Simulation summary

1. Hf9Ga2C6 in P-31m, trigonal: r2SCAN meta-GGA shear modulus 101 GPa, Young's modulus 246 GPa
2. TlSc3S5 in Pnma: r²SCAN+rVV10 shear modulus 26 GPa, Young's modulus 66 GPa
3. Ac2AgPO2 in R3m, rhombohedral: r2SCAN meta-GGA shear modulus 40 GPa, Young's modulus 104 GPa
4. ScGa6 in P4/nbm, tetragonal: r2SCAN meta-GGA shear modulus 44 GPa, Young's modulus 111 GPa
5. BaMgIn in P4/nmm, tetragonal: r2SCAN meta-GGA shear modulus 16 GPa, Young's modulus 41 GPa
6. RbHf7Nb2N10 in P-6m2: r2SCAN meta-GGA shear modulus 144 GPa, Young's modulus 357 GPa
7. TaRu3 in Pm-3m, cubic: r2SCAN meta-GGA shear modulus 140 GPa, Young's modulus 364 GPa
8. Zn2O(CN2) in P-4m2, tetragonal: r2SCAN meta-GGA shear modulus 20 GPa, Young's modulus 57 GPa
9. Zn2GeO4 in P4122: r²SCAN+rVV10 shear modulus 78 GPa, Young's modulus 205 GPa
10. Ba2Gd5Sb3Te4 in P3m1: r2SCAN meta-GGA shear modulus 29 GPa, Young's modulus 74 GPa
11. Hf4Zr2Sn3N4 in Pmm2, orthorhombic: r2SCAN meta-GGA shear modulus 88 GPa, Young's modulus 221 GPa
12. Mn2Co3Pt7 in P-3m1, trigonal: r2SCAN meta-GGA shear modulus 75 GPa, Young's modulus 200 GPa